DFT results

| formula | space group | case | functional | remark | result | experiment |
|---|---|---|---|---|---|---|
| Ag₃Au | Pmmn, orthorhombic | - | PBEsol | - | electronic density of states near the Fermi level (within about 0.2 eV) 0.242 states/eV per atom | - |
| Sn₂Ni₂CuAg₃ | Amm2, orthorhombic | neutral Va_Ag defect (next to 4 Ag, 4 Ni and 4 Sn), 32-atom cell, from the pure elements | PBE | doubtful: it includes the strain energy of another functional's geometry | ΔE_f -0.23 eV | - |
| B3 ZnO | - | - | PBEsol | - | G_Hill 38.85 GPa; Hill-averaged Young's modulus 107.0 GPa; C11 169.8 GPa; C12 132.9 GPa; C44 63.65 GPa; Poisson's ratio ν_H in the Hill approximation 0.377 | ZnO (P63mc): shear modulus = 45.5 GPa (298 K, isotropic average from single-crystal elastic constants), Young's modulus = 120 GPa (303 K), Poisson's ratio = 0.34 |
| (110) SnHfS₄ surface | Imma, orthorhombic | 10.2 Å film | HSE06@PBE | - | IP 6.83 eV | - |
| ZnLiPS₄ | I4̄, tetragonal | neutral Liᵢ defect, 35-atom cell | LDA | doubtful | total spin moment per cell 0.001 μB; largest single-site spin moment (m_max) 0.000 μB | - |
| (0001) β-Si₃N₄ surface | - | 7.3 Å film | PBE+D3(BJ) | - | IP 5.77 eV | - |
| In2SeS | - | sheet | HSE06 | - | calculated band-gap energy 2.73 eV | - |
| Hg₂CdSTe₂ | P3m1, trigonal | - | PET-MAD-S 1.6 (machine-learned potential) | - | V/N 32.1 Å³/atom | - |
| (010) ordered Mg₀.₅Zn₀.₅O surface | C2/m, monoclinic | 6.0 Å film | HSEsol | - | calculated band-gap energy 2.56 eV | Mg0.5Zn0.5O (alloy): band gap = 4.5 eV (film) |
| ZrHfCN | P3m1, trigonal | W_Zr defect, 25% W | vdW-DF | - | electronic density of states near the Fermi level (within about 0.4 eV) 0.264 states/eV per atom | - |
| (001) bcc Ta surface | - | 6.6 Å film | PBEsol | doubtful: it includes the strain energy of another functional's geometry | E_surf 3.02 J/m2 | Ta (bcc, Im-3m): mean surface energy = 2.8 J/m² |
| PbTaS₂ | P6₃/mmc, hexagonal | - | LDA | - | V/N 20.8 Å³/atom | - |
| Cd₃SSe₂ | Immm, orthorhombic | - | PBEsol | - | V/N 21.3 Å³/atom | - |
| RuCaO₃ | Pnma, orthorhombic | - | PBEsol | - | electronic density of states near the Fermi level (within about 0.4 eV) 0.669 states/eV per atom; near-E_F spin polarization -13.23 %; largest single-site spin moment (m_max) 0.632 μB | - |
| ZnSnN2 | P-6m2 | neutral Zn-on-Sn antisite, 32-atom cell | PBEsol | doubtful | electronic density of states near the Fermi level (within about 0.4 eV) 0.283 states/eV per atom | - |
| Ga₅InAs₂Sb₄ | P3m1, trigonal | neutral Va_As defect (next to 1 Ga and 3 In), 36-atom cell | PBEsol+D3(BJ) | - | calculated occupied-unoccupied gap 0.000 eV | - |